Relaxed structures from a DFT study of these cases:
- C on O's site with added H near the interface of amorphous Al2O3 on amorphous In3GaZn2O8
- C on O's site near the interface of amorphous Al2O3 on amorphous In3GaZn2O8

They can include metastable forms and reference structures, such as a clean host or a free molecule. Learned potentials proposed many of the starting structures, and made any amorphous part.

A periodic cell (Al52CGa10HIn30O157Zn20, charge +2, net moment 1 μB), relaxed in r2SCAN:
271
Lattice="11 0 0 0 11 0 0 0 26.1985" pbc="T T T"
O 0.361 10.125 0.213
In 8.28 3.511 0.331
O 7.536 9.46 0.261
In 2.535 3.762 0.597
O 5.559 7.123 0.587
Zn 6.895 0.207 0.836
Zn 3.565 0.376 0.778
Ga 5.73 5.24 1.038
O 9.26 5.184 0.98
O 5.971 3.192 1.149
In 3.498 7.462 1.109
In 9.401 9.155 1.107
O 1.354 7.773 1.189
O 3.85 5.216 1.415
In 0.106 6.079 1.418
Zn 0.033 2.517 1.586
O 9.171 2.272 1.721
O 3.277 9.702 1.737
O 3.283 2.076 1.917
Zn 1.341 9.754 1.958
O 1.04 4.036 2.289
O 9.429 7.517 2.428
O 5.817 0.133 2.463
O 0.846 0.867 2.542
O 8.828 10.565 2.583
O 6.529 5.628 2.746
Zn 8.454 5.746 2.657
In 5.319 2.15 2.792
O 3.973 7.274 3.182
Zn 4.081 5.18 3.399
Ga 10.32 0.18 3.459
Ga 2.312 1.6 3.465
Zn 8.844 2.783 3.526
O 0.215 9.505 3.623
In 4.286 9.511 3.561
O 0.563 6.573 3.652
O 7.15 1.995 3.96
O 9.422 4.557 4.015
Ga 10.172 7.786 4.131
O 4.666 3.529 4.223
O 6.149 8.954 4.194
In 7.245 10.734 4.154
O 3.47 0.392 4.29
In 0.62 4.491 4.321
Zn 2.325 7.162 4.275
In 6.375 6.919 4.52
O 10.034 1.55 4.614
O 2.644 5.331 4.842
O 1.744 2.619 4.912
O 8.508 7.178 5.037
O 2.964 8.743 5.229
Zn 1.191 9.533 5.325
In 6.284 2.91 5.624
O 8.761 10.214 5.629
O 6.803 5.028 5.653
O 10.818 8.183 5.92
O 6.242 0.508 5.975
In 8.919 5.076 6.034
Zn 4.224 0.534 6.051
In 3.119 3.896 6.166
O 0.075 4.867 6.338
O 5.257 7.087 6.343
In 9.132 1.11 6.455
Zn 1.157 1.601 6.508
O 4.486 2.404 6.641
O 8.121 3.01 6.749
In 8.806 8.458 6.842
O 1.314 10.682 6.825
Zn 0.363 6.626 7.028
In 3.865 8.315 7.142
Zn 5.856 5.539 7.28
O 10.639 1.804 7.632
O 9.34 6.506 7.655
O 4.228 10.375 7.701
O 2.107 2.851 7.791
O 1.778 7.81 7.876
O 4.147 4.781 8.043
In 6.37 10.81 7.978
O 7.196 8.856 8.158
Ga 0.945 9.534 8.172
O 8.27 0.649 8.351
In 3.99 2.623 8.707
In 7.725 2.817 8.842
O 10.182 9.293 8.791
O 6.822 4.855 8.883
O 5.87 1.748 8.951
In 0.362 3.048 9.085
Zn 8.617 5.647 9.22
O 4.299 8.072 9.345
O 9.434 3.885 9.67
Zn 2.339 7.5 9.786
O 1.787 9.776 9.822
In 3.867 10.188 9.898
In 9.321 0.114 10.029
In 4.871 5.323 9.956
In 6.605 8.335 10.094
Ga 10.144 8.137 10.293
O 5.936 10.367 10.254
O 3.104 1.232 10.361
O 8.529 7.241 10.411
O 10.829 1.447 10.481
O 1.801 3.817 10.452
O 0.544 7.012 10.541
O 4.666 3.404 10.705
O 7.956 1.644 10.849
Zn 1.356 0.36 10.9
Zn 5.993 1.494 10.928
O 3.171 6.23 11.134
O 6.043 6.536 11.135
Ga 3.072 2.826 11.394
O 9.84 9.575 11.499
In 1.252 5.43 11.745
In 9.225 2.947 11.79
Zn 7.906 6.353 12.092
O 3.67 9.519 12.064
In 4.505 7.519 12.224
O 10.833 4.023 12.35
O 7.947 4.512 12.531
O 6.256 8.675 12.546
O 5.163 1.297 12.674
Zn 5.45 10.41 12.839
O 2.784 3.538 13.132
Ga 0.801 1.099 13.207
Ga 9.87 8.953 13.257
O 10.047 1.623 13.413
O 8.648 7.564 13.451
In 2.314 9.377 13.574
O 0.568 8.255 13.658
C 2.145 2.546 13.889
O 0.937 5.612 13.913
O 3.581 7.058 13.98
O 5.596 4.022 14.097
Al 10.921 4.185 14.075
Ga 5.766 2.169 14.166
Al 7.492 4.234 14.211
Zn 3.96 5.043 14.16
O 7.591 2.442 14.441
H 2.865 1.952 14.457
In 7.079 8.482 14.536
O 1.252 10.883 14.539
O 6.281 10.412 14.648
O 1.16 3.027 14.739
O 9.413 9.937 14.77
O 9.438 4.493 14.935
Al 0.707 6.997 14.921
In 9.092 1.119 15.215
O 7.265 5.675 15.328
O 3.002 9.23 15.552
O 10.174 7.212 15.805
O 5.189 1.587 15.872
Al 8.954 5.915 15.926
Al 3.651 7.536 15.882
O 5.612 7.643 15.92
O 4.063 5.7 16.067
O 1.914 6.796 16.147
Al 9.748 8.938 16.25
Al 1.814 10.434 16.234
Al 6.096 0.07 16.251
O 2.965 3.473 16.447
Al 5.797 5.811 16.441
O 10.425 2.103 16.6
O 8.062 8.474 16.565
Al 1.27 2.62 16.662
Al 2.372 5.141 16.747
O 7.783 0.4 16.753
O 2.055 1.058 16.824
O 0.274 9.652 16.908
Al 4.528 2.851 16.986
O 0.608 4.319 17.053
O 5.785 4.116 17.227
Al 9.812 3.564 17.431
O 5.464 9.834 17.352
O 8.878 5.112 17.49
Al 6.543 8.277 17.464
O 8.092 2.824 17.847
O 3.825 7.734 17.846
O 6.634 6.406 17.958
Al 7.3 4.38 18.13
O 2.588 10.177 18.136
Al 7.906 1.171 18.349
O 4.207 1.94 18.439
Al 4.102 9.373 18.37
O 2.506 5.303 18.491
Al 2.531 1.047 18.695
O 1.413 2.537 18.712
Al 0.812 9.577 18.657
Al 2.706 6.956 18.977
Al 1.083 4.364 19.128
O 6.47 0.559 19.183
O 10.212 3.472 19.229
O 1.31 7.971 19.17
O 6.826 8.557 19.219
O 9.342 0.834 19.34
O 10.143 9.075 19.287
O 0.825 0.187 19.52
Al 10.886 1.813 19.534
O 0.004 5.733 19.502
Al 7.202 6.823 19.679
O 7.511 4.704 19.873
Al 10.647 7.427 19.945
Al 5.051 1.495 19.965
Al 9.411 5.033 20.037
O 8.899 6.806 20.065
O 4.527 9.334 20.144
Al 6.374 9.968 20.318
Al 9.459 10.324 20.284
O 3.336 0.817 20.389
O 3.437 6.775 20.56
O 5.926 6.377 20.844
O 5.884 2.813 20.937
O 1.839 4.276 20.886
O 7.961 10.208 21.104
O 0.454 1.888 21.249
Al 6.103 4.625 21.301
Al 4.827 7.739 21.324
O 5.542 0.336 21.408
Al 0.958 0.175 21.46
O 2.05 9.794 21.543
Al 3.771 10.425 21.517
Al 2.938 5.474 21.631
O 9.775 4.654 21.73
O 0.136 7.415 21.655
O 10.411 10.401 21.739
O 6.181 8.757 21.956
Al 1.375 3.073 22.097
O 4.357 4.553 22.185
Al 6.44 1.669 22.272
Al 1.691 8.144 22.41
Al 0.137 5.754 22.581
O 3.631 8.31 22.584
O 8.127 2.163 22.669
Al 7.562 9.517 22.682
O 7.155 4.788 22.808
O 1.921 6.307 22.796
Al 8.712 3.889 22.915
O 2.775 2.383 22.973
O 0.682 4.052 23.323
O 3.952 10.892 23.328
O 0.996 0.416 23.431
Al 10.468 9.998 23.447
Al 4.13 3.385 23.505
O 8.999 8.873 23.492
O 7.027 0.016 23.624
O 5.569 2.354 23.681
Al 2.626 0.861 23.892
O 0.749 8.801 23.883
O 10.08 5.927 23.987
O 5.022 6.435 24.006
Al 8.389 1.294 24.244
Al 6.554 5.731 24.215
Al 4.13 7.882 24.212
Al 5.378 10.766 24.382
Al 9.293 7.375 24.484
O 9.805 0.301 24.576
O 9.277 3.43 24.557
O 7.574 7.074 24.834
O 5.38 9.06 24.817
Al 10.97 4.055 24.921
O 3.995 3.392 25.282
Al 0.479 0.698 25.375
O 2.811 8.039 25.356
O 2.302 0.73 25.575
Al 5.663 2.58 25.597
O 6.563 4.572 25.555
O 7.427 1.753 25.664
Al 1.018 8.442 25.652
O 5.154 0.749 25.847
O 0.375 2.446 25.827
Al 6.551 8.173 25.818
O 10.254 7.83 25.883
O 1.03 5.028 25.977

A periodic cell (Al52CGa10HIn30O157Zn20, charge +2, net moment 1 μB), relaxed in r2SCAN:
271
Lattice="11 0 0 0 11 0 0 0 26.1985" pbc="T T T"
O 0.304 10.075 0.227
O 7.529 9.482 0.259
In 8.225 3.51 0.426
O 5.533 7.181 0.632
In 2.562 3.755 0.665
Zn 6.889 0.234 0.796
Zn 3.562 0.348 0.764
O 9.239 5.168 1.019
Ga 5.734 5.295 1.047
In 3.456 7.467 1.102
In 9.382 9.104 1.097
O 5.979 3.19 1.157
O 1.302 7.74 1.158
O 3.861 5.225 1.435
In 0.097 6.029 1.424
Zn 0.047 2.428 1.638
O 9.179 2.236 1.742
O 3.265 9.683 1.742
O 3.294 2.03 1.935
Zn 1.33 9.711 1.967
O 1.05 3.978 2.289
O 5.851 0.115 2.449
O 9.466 7.486 2.43
O 0.865 0.802 2.589
O 8.882 10.5 2.629
Zn 8.478 5.715 2.72
In 5.345 2.125 2.801
O 6.54 5.638 2.76
O 3.945 7.275 3.169
Zn 4.146 5.188 3.428
Ga 10.353 0.098 3.545
Ga 2.346 1.533 3.498
Zn 8.897 2.721 3.569
O 0.598 6.517 3.642
In 4.309 9.463 3.558
O 0.277 9.443 3.673
O 7.183 1.957 3.963
O 9.468 4.505 4.035
Ga 10.229 7.743 4.138
O 4.719 3.516 4.231
O 6.182 8.929 4.194
In 7.291 10.7 4.159
O 3.527 0.343 4.312
In 0.672 4.445 4.333
Zn 2.344 7.124 4.308
In 6.455 6.905 4.556
O 10.075 1.498 4.671
O 2.682 5.287 4.848
O 1.781 2.563 4.939
O 8.577 7.139 5.048
O 3.005 8.697 5.271
Zn 1.238 9.483 5.396
In 6.344 2.864 5.639
O 8.845 10.171 5.643
O 6.892 4.974 5.654
O 10.892 8.102 5.936
O 6.328 0.462 5.997
Zn 4.305 0.474 6.07
In 8.991 5.022 6.067
In 3.169 3.85 6.177
O 0.14 4.819 6.348
O 5.27 6.998 6.308
In 9.203 1.039 6.535
Zn 1.204 1.566 6.574
O 4.54 2.349 6.632
O 8.179 2.938 6.785
In 8.918 8.414 6.873
O 1.327 10.639 6.892
Zn 0.432 6.566 7.08
In 3.921 8.25 7.161
Zn 5.925 5.486 7.267
O 10.688 1.779 7.728
O 9.41 6.442 7.685
O 4.3 10.323 7.719
O 2.17 2.795 7.821
O 1.823 7.759 7.949
O 4.21 4.724 8.005
In 6.47 10.753 7.993
O 7.223 8.768 8.059
Ga 1.004 9.494 8.26
O 8.38 0.559 8.452
In 4.053 2.556 8.705
O 5.931 1.665 8.927
In 7.776 2.788 8.869
O 6.896 4.832 8.872
O 10.258 9.207 8.851
In 0.425 2.984 9.189
Zn 8.689 5.617 9.272
O 4.406 7.98 9.288
O 9.48 3.856 9.795
In 4.889 5.329 9.909
Zn 2.335 7.426 9.859
O 1.875 9.712 9.905
In 3.962 10.113 9.9
In 6.637 8.232 9.977
In 9.418 0.179 10.205
O 6.045 10.268 10.257
O 8.582 7.232 10.436
Ga 10.229 8.087 10.379
O 3.212 1.21 10.477
O 1.829 3.806 10.457
O 4.78 3.382 10.618
O 0.05 1.389 10.672
O 0.591 6.929 10.735
O 7.969 1.709 10.835
Zn 6.012 1.45 10.904
Zn 1.555 0.253 11.101
O 3.245 6.212 11.121
O 6.105 6.497 11.103
Ga 3.204 2.894 11.418
O 9.933 9.569 11.543
In 9.037 3.085 11.917
In 1.408 5.275 11.943
O 3.807 9.445 11.996
Zn 7.91 6.491 12.168
In 4.597 7.384 12.285
O 10.881 3.755 12.627
O 6.314 8.548 12.649
O 5.294 1.231 12.675
O 7.929 4.652 12.671
Zn 5.526 10.321 12.808
O 2.79 3.789 12.934
Ga 0.463 1.956 13.005
O 9.75 1.323 13.161
C 1.883 0.56 13.335
Ga 9.9 9.044 13.317
H 2.935 0.86 13.466
O 8.732 7.612 13.537
In 2.466 9.169 13.536
O 0.578 8.373 13.776
O 0.825 5.66 13.981
O 3.454 7.345 13.961
Ga 5.886 2.062 14.187
O 5.65 3.909 14.209
Al 7.491 4.254 14.34
Zn 3.808 4.383 14.395
O 1.319 10.959 14.412
O 7.676 2.453 14.48
Al 10.994 4.215 14.529
In 7.112 8.486 14.598
O 0.782 2.653 14.704
O 6.319 10.427 14.658
O 9.411 9.953 14.859
Al 0.663 7.069 14.973
O 9.334 4.494 15.111
In 9.15 1.095 15.186
O 7.218 5.74 15.378
O 3.057 9.339 15.565
Al 3.628 7.585 15.835
O 5.217 1.564 15.893
O 4.003 5.727 15.911
O 10.167 7.247 15.91
O 5.571 7.67 15.934
Al 8.886 6.015 16.024
O 2.974 3.49 16.224
O 1.902 6.897 16.166
Al 6.118 0.056 16.274
Al 9.739 8.968 16.335
Al 1.887 10.462 16.253
Al 5.709 5.846 16.413
Al 1.192 2.586 16.455
O 0.576 4.375 16.516
Al 2.305 5.172 16.623
O 8.049 8.429 16.62
O 10.339 2.051 16.742
O 7.801 0.401 16.761
O 2.055 1.098 16.793
Al 4.504 2.853 16.931
O 0.313 9.715 16.859
O 5.691 4.17 17.218
Al 9.663 3.583 17.345
O 5.456 9.834 17.366
Al 6.495 8.27 17.487
O 8.833 5.186 17.586
O 7.98 2.898 17.825
O 3.803 7.734 17.835
O 6.555 6.41 17.976
Al 7.194 4.465 18.147
O 2.588 10.226 18.119
Al 7.869 1.228 18.321
O 4.161 2.029 18.425
O 2.4 5.287 18.381
Al 4.074 9.377 18.353
O 1.388 2.645 18.616
Al 0.813 9.636 18.62
Al 2.504 1.135 18.659
Al 2.641 6.945 18.916
O 6.422 0.62 19.141
O 10.206 3.543 19.111
O 1.282 8.019 19.125
Al 1.092 4.375 19.237
O 6.77 8.569 19.235
O 10.116 9.139 19.205
O 9.296 0.901 19.327
O 0.81 0.26 19.445
Al 10.85 1.866 19.423
O 0.018 5.778 19.461
Al 7.16 6.841 19.703
O 7.456 4.773 19.886
Al 9.384 5.079 19.923
Al 10.623 7.478 19.891
Al 5.031 1.578 19.954
O 8.884 6.854 19.997
O 4.474 9.38 20.128
Al 9.417 10.373 20.233
Al 6.326 10.022 20.289
O 3.287 0.911 20.365
O 3.374 6.773 20.511
O 1.835 4.298 20.916
O 5.877 6.423 20.874
O 5.863 2.866 20.958
O 7.922 10.244 21.057
O 0.438 1.947 21.16
Al 6.084 4.667 21.338
Al 4.764 7.792 21.286
Al 0.935 0.231 21.404
O 5.505 0.402 21.362
O 2.037 9.844 21.502
Al 3.746 10.525 21.463
O 9.792 4.664 21.603
O 0.091 7.481 21.608
Al 2.907 5.527 21.664
O 10.39 10.44 21.674
O 6.109 8.826 21.945
Al 1.316 3.09 22.111
O 4.32 4.605 22.223
Al 6.463 1.703 22.304
Al 1.643 8.188 22.381
Al 0.038 5.793 22.513
O 3.56 8.258 22.574
O 8.127 2.317 22.684
Al 7.498 9.601 22.651
O 7.134 4.88 22.834
O 1.808 6.32 22.786
O 2.722 2.437 23.013
Al 8.778 4.128 22.973
O 0.563 4.053 23.328
O 3.924 10.922 23.277
O 0.967 0.471 23.362
O 8.937 8.935 23.446
Al 10.411 10.043 23.386
O 6.958 0.104 23.543
Al 4.099 3.423 23.53
O 5.541 2.406 23.689
O 9.742 5.914 23.745
Al 2.593 0.868 23.863
O 0.7 8.854 23.851
O 4.941 6.436 24.103
Al 6.499 5.778 24.246
Al 4.081 7.909 24.212
Al 8.52 1.55 24.262
Al 5.352 10.809 24.34
Al 9.186 7.414 24.408
O 9.8 0.344 24.546
O 9.296 3.373 24.606
O 7.492 7.146 24.834
O 5.325 9.105 24.812
Al 0.031 3.846 24.978
O 3.972 3.393 25.314
O 2.754 8.052 25.345
Al 0.473 0.607 25.378
O 2.289 0.596 25.536
Al 5.649 2.587 25.596
O 6.562 4.625 25.591
Al 0.962 8.424 25.62
O 7.423 1.786 25.654
O 5.138 0.765 25.829
O 10.212 7.78 25.791
Al 6.492 8.232 25.831
O 0.409 2.327 25.873
O 0.994 4.946 25.974

A periodic cell (Al52CGa10HIn30O157Zn20, charge +4, net moment 1 μB), relaxed in r2SCAN:
271
Lattice="11 0 0 0 11 0 0 0 26.1985" pbc="T T T"
O 7.572 9.434 0.311
O 0.338 10.038 0.269
In 8.334 3.405 0.424
In 2.606 3.723 0.704
O 5.617 7.106 0.708
Zn 3.59 0.313 0.78
Zn 6.886 0.162 0.875
O 9.288 5.072 1.107
Ga 5.802 5.209 1.096
In 3.519 7.407 1.129
O 6.009 3.121 1.21
O 1.36 7.687 1.206
In 9.427 9.091 1.175
In 0.127 5.984 1.429
O 3.915 5.184 1.456
Zn 0.092 2.361 1.669
O 9.228 2.176 1.84
O 3.311 9.638 1.754
O 3.344 1.98 1.943
Zn 1.374 9.684 1.978
O 1.093 3.924 2.297
O 9.484 7.421 2.442
O 5.884 0.052 2.531
O 0.891 0.741 2.66
O 6.586 5.558 2.833
Zn 8.522 5.633 2.78
O 8.921 10.463 2.751
In 5.387 2.077 2.87
O 4.037 7.237 3.2
Zn 4.194 5.165 3.428
Ga 2.403 1.478 3.489
In 4.406 9.467 3.538
O 0.275 9.363 3.635
Ga 10.4 0.055 3.67
Zn 9.005 2.598 3.689
O 0.615 6.441 3.682
O 7.24 1.89 4.004
O 9.564 4.409 4.141
Ga 10.239 7.674 4.136
O 3.64 0.357 4.33
O 4.758 3.507 4.264
Zn 2.389 7.095 4.281
O 6.214 8.928 4.349
In 7.371 10.669 4.292
In 0.728 4.376 4.351
In 6.445 6.863 4.564
O 2.666 5.266 4.846
O 10.179 1.401 4.902
O 1.829 2.538 4.889
O 8.57 7.046 5.029
O 3.064 8.692 5.228
Zn 1.302 9.41 5.269
In 6.518 2.721 5.75
O 6.902 4.82 5.767
O 8.921 10.137 5.768
O 10.918 8.027 5.913
In 3.36 3.786 6.016
Zn 4.457 0.412 6.076
In 8.965 4.937 6.101
O 6.495 0.48 6.168
O 5.265 6.879 6.299
Zn 1.295 1.491 6.502
O 4.658 2.295 6.643
O 0.14 4.624 6.598
O 1.076 10.592 6.732
In 9.435 0.835 6.874
O 8.416 2.798 6.88
In 8.858 8.335 6.863
Zn 0.401 6.494 7.03
In 3.991 8.243 7.108
Zn 5.888 5.401 7.335
O 2.197 2.868 7.577
O 9.347 6.371 7.627
O 4.348 10.308 7.679
O 1.857 7.595 7.783
O 4.167 4.697 8.028
O 7.11 8.783 7.961
Ga 0.881 9.219 7.952
O 10.987 1.562 8.195
In 6.544 10.82 8.209
In 0.403 3.623 8.526
In 4.037 2.557 8.632
O 10.169 8.983 8.576
O 8.516 0.599 8.868
In 7.804 2.787 8.906
O 6.815 4.752 8.958
O 5.946 1.734 9.056
Zn 8.496 5.73 9.224
O 4.244 8.017 9.248
Zn 1.063 0.558 9.49
O 9.52 4.022 9.584
O 1.716 9.702 9.558
Zn 2.224 7.483 9.743
In 6.448 8.181 9.808
In 3.802 10.146 9.826
O 2.948 1.149 9.878
In 4.641 5.216 10.005
O 1.559 3.939 10.25
Ga 10.054 8.208 10.254
O 5.907 10.178 10.289
O 8.416 7.316 10.38
O 0.429 7.034 10.567
O 4.302 3.283 10.675
In 9.325 0.564 10.972
Zn 5.824 1.98 11.02
O 7.882 2.135 11.027
O 5.888 6.519 10.996
Ga 2.383 2.492 11.087
O 3.053 6.294 11.104
O 0.572 1.271 11.301
O 9.816 9.593 11.533
In 9.051 3.69 11.678
In 1.176 5.454 11.777
O 3.694 9.536 11.957
Zn 7.657 6.792 12.169
In 4.458 7.531 12.154
O 10.813 3.988 12.506
O 7.72 4.915 12.581
Zn 5.624 10.358 12.642
O 5.298 1.251 12.677
O 6.264 8.491 12.667
C 2.802 2.957 12.991
O 9.639 1.104 13.099
O 2.863 4.2 13.061
Ga 0.465 1.279 13.203
Ga 9.892 9.039 13.323
In 2.403 9.332 13.512
O 8.691 7.662 13.575
O 0.585 8.347 13.698
H 3.236 2.364 13.806
O 0.89 5.681 13.939
O 3.577 7.236 13.987
Ga 5.805 2.2 14.149
O 5.581 4.062 14.127
O 1.381 0.013 14.216
Zn 4.072 5.24 14.22
Al 10.96 4.228 14.312
Al 7.448 4.379 14.25
O 7.605 2.575 14.42
O 0.864 2.657 14.405
In 7.063 8.521 14.635
O 6.314 10.466 14.611
O 9.312 4.605 14.864
Al 0.669 7.077 14.935
O 9.425 9.986 14.855
In 8.945 1.103 15.137
O 7.196 5.808 15.374
O 2.97 9.348 15.54
O 5.172 1.635 15.83
Al 8.913 6.022 15.906
O 10.17 7.285 15.877
Al 3.609 7.644 15.908
O 5.565 7.729 15.998
Al 1.739 10.559 16.008
O 4.02 5.787 16.102
O 1.895 6.885 16.139
Al 6.041 0.107 16.219
Al 1.206 2.593 16.22
O 2.913 3.5 16.223
Al 9.733 8.998 16.326
O 0.518 4.325 16.396
O 10.327 2.092 16.5
Al 5.749 5.905 16.496
Al 2.262 5.15 16.594
O 8.043 8.526 16.636
O 1.989 1.113 16.739
O 7.71 0.463 16.751
O 0.299 9.77 16.814
Al 4.491 2.941 16.872
O 5.755 4.19 17.216
Al 9.763 3.592 17.303
O 5.44 9.907 17.384
O 8.893 5.181 17.463
Al 6.515 8.351 17.512
O 8.074 2.91 17.838
O 3.769 7.815 17.846
O 6.615 6.45 18.004
Al 7.287 4.474 18.117
O 2.586 10.31 18.195
Al 7.876 1.252 18.32
O 4.191 2.063 18.359
O 2.271 5.3 18.363
Al 4.058 9.451 18.379
Al 2.542 1.17 18.597
Al 0.831 9.674 18.55
O 1.399 2.6 18.72
Al 2.612 6.957 18.86
O 1.217 7.992 18.974
O 10.275 3.6 19.106
O 10.085 9.152 19.13
O 6.452 0.654 19.187
O 9.308 0.935 19.335
Al 1.111 4.33 19.325
O 6.794 8.597 19.264
O 0.75 0.205 19.529
Al 10.885 1.862 19.49
Al 7.196 6.856 19.701
Al 10.622 7.513 19.797
Al 5.047 1.632 19.899
O 7.512 4.783 19.879
O 0.101 5.764 19.88
O 8.931 6.838 20.016
Al 9.399 5.043 20.061
O 4.505 9.422 20.16
Al 9.461 10.382 20.217
O 3.348 0.972 20.337
Al 6.365 10.054 20.31
O 3.398 6.777 20.433
O 5.85 2.925 20.944
O 1.933 4.191 20.947
O 5.91 6.44 20.885
O 7.97 10.226 21.083
O 0.439 1.913 21.235
Al 4.771 7.806 21.26
Al 0.953 0.193 21.422
O 5.549 0.45 21.401
Al 6.075 4.706 21.355
O 0.178 7.942 21.486
Al 3.827 10.633 21.455
Al 2.9 5.545 21.59
O 2.164 9.903 21.582
O 9.73 4.458 21.714
O 10.436 10.342 21.688
O 6.101 8.831 21.967
Al 1.445 2.981 22.14
Al 6.4 1.788 22.272
O 4.289 4.645 22.261
Al 1.738 8.291 22.434
O 1.579 6.387 22.477
Al 0.03 5.467 22.575
O 3.574 8.055 22.625
Al 7.543 9.507 22.647
O 8.094 2.14 22.768
O 7.131 4.789 22.858
O 2.83 2.344 23.038
Al 8.676 3.866 23.018
O 3.987 10.845 23.309
O 0.984 0.447 23.403
O 0.715 3.974 23.373
O 8.983 8.868 23.444
Al 10.447 9.972 23.412
Al 4.127 3.436 23.58
O 5.578 2.414 23.717
O 9.898 6.018 23.72
O 7.019 10.926 23.677
Al 2.64 0.785 23.896
O 0.769 8.841 23.903
O 4.987 6.304 24.227
Al 8.32 1.134 24.267
Al 6.568 5.692 24.314
Al 4.136 7.78 24.27
Al 5.374 10.683 24.403
Al 9.247 7.396 24.456
O 9.802 0.228 24.571
O 9.337 3.492 24.64
O 7.553 7.078 24.87
O 5.348 8.99 24.878
Al 0.068 3.788 25.013
Al 0.487 0.555 25.387
O 4.005 3.354 25.357
O 2.781 7.94 25.365
O 2.31 0.541 25.564
Al 5.684 2.547 25.646
O 6.634 4.524 25.641
O 7.457 1.696 25.705
Al 1.001 8.374 25.674
O 5.172 0.704 25.848
O 0.39 2.261 25.898
O 10.249 7.761 25.855
Al 6.558 8.153 25.89
O 1.042 4.896 25.986
